Ge dangling bond back-bonded to three O atoms near the GeO2/Ge(111) interface, 5.9 Å into the amorphous GeO2 from interface 2, Fermi level at the VBM of Ge, against H2 molecules by DFT-r2SCAN (remark: one site in one model; not checked against measurements) -> formation energy of the charge state 0 defect from the hydrogen-passivated site 1.28 eV, formation energy of the charge state -1 defect from the hydrogen-passivated site 1.51 eV